compound	case	theory	distance between the Rh and C atoms whose bond is broken in the reaction [Å]	Rh-C MBO (bond broken on reaction)	distance between the H and Cl atoms whose bond is broken in the reaction [Å]	H-Cl MBO (bond broken on reaction)	Rh–Cl distance (bond formed in the reaction) [Å]	Mayer bond order (MBO) of the Rh–Cl bond created during the reaction
the reactant complex of the gas-phase protolysis Rh(cod)Cp + HCl → Rh(cod)Cl + CpH	singlet; cod: 1,5-cyclooctadiene	ωB97X-D3(BJ)	2.20	1.87	1.30	0.89	3.83	0.04